With LAK on r2SCAN geometries, we obtain for an O atom (bonded to 4 Zn; 3.64 Å from the defect) at interstitial H (charge +1; as a hydroxyl; nearest metals Zn at 2.4 Å, Zn at 2.4 Å, Zn at 2.5 Å, Zn at 2.6 Å and Zn at 2.8 Å) in amorphous Ga-Zn oxide (Ga:Zn = 1:5) (remark: such values missed their lab check; a learned potential made the glass; includes a lasting rearrangement of the glass) a quadrupole coupling C_Q of ¹⁷O of 1.44 MHz.
With HSE06 on r2SCAN geometries, we obtain for an O atom (bonded to 3 In at 2.04 to 2.17 Å) in amorphous indium-zinc oxide (2:1 In:Zn) (melt-quench model no. 4, without defects) (remark: such values missed their lab check; a learned potential made the glass) a quadrupole coupling C_Q of ¹⁷O of 4.35 MHz.
With r2SCAN meta-GGA, we obtain for an O atom (bonded to 3 Ga at 1.88 to 1.96 Å) in amorphous indium-gallium oxide (1:5 In:Ga) (melt-quench model no. 6, without defects) (remark: such values missed their lab check; a learned potential made the glass) a quadrupole coupling C_Q of ¹⁷O of 5.70 MHz and a field-gradient asymmetry η of 0.29.
Calculations on an O atom (bonded to 1 Ga and 2 Zn; to 1 Ga and 3 Zn without the defect; 2.89 Å from the defect) at interstitial H (charge +1; as a hydroxyl; nearest metals Ga at 2.3 Å, Zn at 2.3 Å, Zn at 2.7 Å, Ga at 2.8 Å and In at 3.0 Å) in amorphous InGaZnO4 of low density (5.53 g/cm³) with r2SCAN meta-GGA (remark: such values missed their lab check; a learned potential made the glass) yield a quadrupole coupling C_Q of ¹⁷O of 4.52 MHz and a field-gradient asymmetry η of 0.78.
With r2SCAN meta-GGA, we obtain for an O atom (bonded to 4 Zn; 2.88 Å from the defect) at an O vacancy holding one H (charge +1; as H on metal; the missing O was bonded to 2 Ga and 2 Zn; nearest metals Ga at 1.8 Å, Ga at 1.9 Å, Zn at 2.5 Å, Zn at 2.7 Å and Zn at 3.3 Å) in amorphous In-Ga-Zn oxide (In:Ga:Zn = 1:1:4) (remark: such values missed their lab check; a learned potential made the glass; includes a lasting rearrangement of the glass; the sign means little, as η is near 1) a quadrupole coupling C_Q of ¹⁷O of -2.07 MHz and a field-gradient asymmetry η of 0.99.
With HSE06 on r2SCAN geometries, we obtain for an O atom (bonded to 3 Ga; to 3 Ga and 1 Zn without the defect; 3.48 Å from the defect) at interstitial H (charge -1; as a hydroxyl; nearest metals Zn at 2.2 Å, Ga at 2.6 Å, Ga at 2.7 Å, Ga at 2.8 Å and Ga at 2.9 Å) in amorphous Ga-Zn oxide (Ga:Zn = 5:1) (remark: such values missed their lab check; a learned potential made the glass; metals trap two of the electrons; includes a lasting rearrangement of the glass) a quadrupole coupling C_Q of ¹⁷O of 4.43 MHz.
Calculations on an O atom (bonded to 2 Ga and 1 Zn; 3.72 Å from the defect) at interstitial H (charge +1; as a hydroxyl; nearest metals Ga at 2.4 Å, Zn at 2.6 Å, Ga at 2.7 Å, Zn at 2.9 Å and Ga at 3.1 Å) in amorphous gallium-zinc oxide (1:1 Ga:Zn) with LAK on r2SCAN geometries (remark: such values missed their lab check; a learned potential made the glass) yield a quadrupole coupling C_Q of ¹⁷O of 4.59 MHz.
Calculations on an O atom (bonded to 3 In and 1 Ga; 3.89 Å from the defect) at an O vacancy holding one H (charge +1; as H on metal; the missing O was bonded to 2 In and 2 Ga; nearest metals In at 2.1 Å, Ga at 2.2 Å, Ga at 2.4 Å, In at 2.5 Å and Zn at 2.9 Å) in amorphous 2:3:1 indium-gallium-zinc oxide with LAK on r2SCAN geometries (remark: such values missed their lab check; a learned potential made the glass; the sign means little, as η is near 1) yield a quadrupole coupling C_Q of ¹⁷O of -2.40 MHz.
With HSE06 on r2SCAN geometries, we obtain for an O atom (bonded to 3 In; to 4 In without the defect; 2.84 Å from the defect) at an O vacancy with one H 3.9 Å away (charge +1; as H on metal; the missing O was bonded to 1 In and 3 Zn; the metals nearest to the vacant site are Zn at 2.0 Å, Zn at 2.1 Å, Zn at 2.4 Å, In at 2.5 Å and In at 3.0 Å) in amorphous 3:1:1 indium-gallium-zinc oxide (remark: such values missed their lab check; a learned potential made the glass) a quadrupole coupling C_Q of ¹⁷O of 4.89 MHz.
With LAK on r2SCAN geometries, we obtain for an O atom (bonded to 2 Ga and 1 Zn; 3.33 Å from the defect) at interstitial H (charge -1; as a hydroxyl; nearest metals Ga at 2.4 Å, Zn at 2.5 Å, Zn at 2.6 Å, Zn at 2.6 Å and Ga at 2.7 Å) in amorphous gallium-zinc oxide (2:1 Ga:Zn) (remark: such values missed their lab check; a learned potential made the glass; metals trap two of the electrons; includes a lasting rearrangement of the glass) a quadrupole coupling C_Q of ¹⁷O of 4.95 MHz.
Calculations on an O atom (bonded to 3 In and 1 Ga; 3.81 Å from the defect) at interstitial H (charge +1; as a hydroxyl; nearest metals Ga at 2.3 Å, In at 2.4 Å, In at 2.6 Å, Ga at 2.7 Å and In at 2.9 Å) in amorphous indium-gallium oxide (1:2 In:Ga) with r2SCAN meta-GGA (remark: such values missed their lab check; a learned potential made the glass) yield a quadrupole coupling C_Q of ¹⁷O of 1.34 MHz and a field-gradient asymmetry η of 0.74.
Calculations on an O atom (bonded to 1 In and 2 Ga; 3.41 Å from the defect) at interstitial H (charge -1; as a hydroxyl; nearest metals Ga at 2.3 Å, Ga at 2.6 Å, In at 2.6 Å, Ga at 2.7 Å and In at 2.7 Å) in amorphous indium-gallium oxide (1:1 In:Ga) with r2SCAN meta-GGA (remark: such values missed their lab check; a learned potential made the glass; metals trap two of the electrons, and in HSE06 such forms are almost never as stable as charge +1; includes a lasting rearrangement of the glass) yield a quadrupole coupling C_Q of ¹⁷O of 5.81 MHz and a field-gradient asymmetry η of 0.35.
With HSE06 on r2SCAN geometries, we obtain for an O atom (bonded to 3 Ga; 3.29 Å from the defect) at an O vacancy (charge +2; the missing O was bonded to 3 Ga; nearest metals Ga at 2.1 Å, Ga at 2.1 Å, Ga at 2.2 Å, Ga at 3.1 Å and Ga at 3.1 Å) in amorphous Ga2O3 (remark: such values missed their lab check; a learned potential made the glass) a quadrupole coupling C_Q of ¹⁷O of 6.50 MHz.
With r2SCAN meta-GGA, we obtain for an O atom (bonded to 3 Ga; 3.33 Å from the defect) at an O vacancy holding two H (charge 0; as two H on metals; the missing O was bonded to 3 Ga; nearest metals Ga at 2.1 Å, Ga at 2.3 Å, Ga at 2.9 Å, Zn at 3.0 Å and Ga at 3.2 Å) in amorphous 1:4:1 indium-gallium-zinc oxide (remark: such values missed their lab check; a learned potential made the glass; includes a lasting rearrangement of the glass) a quadrupole coupling C_Q of ¹⁷O of 5.91 MHz and a field-gradient asymmetry η of 0.15.
Calculations on an O atom (bonded to 1 In and 2 Ga; 3.58 Å from the defect) at an O vacancy holding one H (charge +1; as H on metal; the missing O was bonded to 1 In and 2 Zn; nearest metals Zn at 1.9 Å, Zn at 2.0 Å, In at 2.1 Å, In at 3.3 Å and Ga at 3.4 Å) in amorphous In-Ga-Zn oxide (In:Ga:Zn = 3:1:2) with HSE06 on r2SCAN geometries (remark: such values missed their lab check; a learned potential made the glass) yield a quadrupole coupling C_Q of ¹⁷O of 4.52 MHz.
Calculations on an O atom (bonded to 1 In, 1 Ga and 2 Zn at 1.85 to 2.17 Å) (the higher in coupling of 2 such) in amorphous 5:1:3 indium-gallium-zinc oxide (melt-quench model no. 5, without defects) with r2SCAN meta-GGA (remark: such values missed their lab check; a learned potential made the glass) yield a quadrupole coupling C_Q of ¹⁷O of -2.07 MHz and a field-gradient asymmetry η of 0.55.
With HSE06 on r2SCAN geometries, we obtain for an O atom (bonded to 1 In and 3 Zn; to 2 In and 2 Zn without the defect; 2.88 Å from the defect) at an O vacancy holding one H (charge -1; as H on metal; the missing O was bonded to 4 Zn; nearest metals Zn at 1.8 Å, Zn at 1.9 Å, Zn at 2.1 Å, Zn at 2.1 Å and Ga at 3.5 Å) in amorphous 5:1:6 indium-gallium-zinc oxide (remark: such values missed their lab check; a learned potential made the glass; it may ionize in a larger cell; metals trap two of the electrons, and in HSE06 such forms are almost never as stable as charge +1) a quadrupole coupling C_Q of ¹⁷O of 3.33 MHz.
Calculations on an O atom (bonded to 2 In, 1 Ga and 1 Zn; 3.97 Å from the defect) at an O vacancy with one H 3.9 Å away (charge -1; as H on metal; the missing O was bonded to 1 In and 2 Ga; the metals nearest to the vacant site are In at 1.4 Å, Ga at 1.7 Å, Zn at 2.2 Å, Ga at 2.8 Å and Zn at 3.6 Å) in amorphous 1:2:1 indium-gallium-zinc oxide with LAK on r2SCAN geometries (remark: such values missed their lab check; a learned potential made the glass; metals trap two of the electrons, and in HSE06 such forms are almost never as stable as charge +1) yield a quadrupole coupling C_Q of ¹⁷O of -2.45 MHz.
Calculations on an O atom (bonded to 3 In and 1 Ga; 2.95 Å from the defect) at an O vacancy with one H 2.8 Å away (charge -1; as H on metal; the missing O was bonded to 2 In and 2 Ga; the metals nearest to the vacant site are In at 1.8 Å, Ga at 1.9 Å, In at 2.2 Å, Ga at 2.5 Å and Ga at 3.6 Å) in amorphous In-Ga oxide (In:Ga = 2:1) with HSE06 on r2SCAN geometries (remark: such values missed their lab check; a learned potential made the glass; metals trap two of the electrons, and in HSE06 such forms are almost never as stable as charge +1; includes a lasting rearrangement of the glass) yield a quadrupole coupling C_Q of ¹⁷O of 1.66 MHz.
With HSE06 on r2SCAN geometries, we obtain for an O atom (bonded to 1 In, 1 Ga and 1 Zn at 1.82 to 2.03 Å) in amorphous 3:2:1 indium-gallium-zinc oxide (melt-quench model no. 8, without defects) (remark: such values missed their lab check; a learned potential made the glass) a quadrupole coupling C_Q of ¹⁷O of 4.40 MHz.
With r2SCAN meta-GGA, we obtain for an O atom (bonded to 1 In and 3 Zn at 1.85 to 2.13 Å) in amorphous indium-zinc oxide (1:3 In:Zn) (melt-quench model no. 6, without defects) (remark: such values missed their lab check; a learned potential made the glass) a quadrupole coupling C_Q of ¹⁷O of 2.77 MHz and a field-gradient asymmetry η of 0.65.
Calculations on an O atom (bonded to 4 Zn; 3.85 Å from the defect) at an O vacancy holding two H (charge +2; as one H on metal and a hydroxyl; the missing O was bonded to 2 In and 2 Zn; nearest metals Zn at 1.8 Å, In at 2.4 Å, In at 2.4 Å, Zn at 2.8 Å and Zn at 3.6 Å) in amorphous indium-zinc oxide (1:5 In:Zn) with r2SCAN meta-GGA (remark: such values missed their lab check; a learned potential made the glass) yield a quadrupole coupling C_Q of ¹⁷O of 5.32 MHz and a field-gradient asymmetry η of 0.15.
Calculations on an O atom (bonded to 3 In; 3.96 Å from the defect) at interstitial H (charge +1; as a hydroxyl; nearest metals In at 2.6 Å, In at 2.6 Å, In at 2.6 Å, In at 2.8 Å and In at 3.4 Å) in amorphous indium-zinc oxide (5:1 In:Zn) with HSE06 on r2SCAN geometries (remark: such values missed their lab check; a learned potential made the glass) yield a quadrupole coupling C_Q of ¹⁷O of 5.62 MHz.
With r2SCAN meta-GGA, we obtain for an O atom (bonded to 1 In and 3 Zn at 2.02 to 2.26 Å) in amorphous 2:1:3 indium-gallium-zinc oxide (melt-quench model no. 5, without defects) (remark: such values missed their lab check; a learned potential made the glass) a quadrupole coupling C_Q of ¹⁷O of 2.54 MHz and a field-gradient asymmetry η of 0.79.